C2 Pt1 V3 [#194] by r2SCAN => density 9.48 g/cm³, energy above competing phases 44 meV/atom, cohesive energy 6.43 eV/atom, states at Fermi level 0.69 per eV per atom
Cd1 Sn2 [#166] by r2SCAN+rVV10 => density 4.99 g/cm³, energy above competing phases 243 meV/atom, cohesive energy 2.51 eV/atom, states at Fermi level 0.14 per eV per atom
As1 C3 Sb5 [#147] by r2SCAN+rVV10 => density 5.87 g/cm³, energy above competing phases 14 meV/atom, cohesive energy 4.45 eV/atom, states at Fermi level 0.06 per eV per atom
C3 Co2 Fe1 Lu3 [#131] by r2SCAN => density 9.39 g/cm³, energy above competing phases 40 meV/atom, cohesive energy 5.91 eV/atom, states at Fermi level 0.47 per eV per atom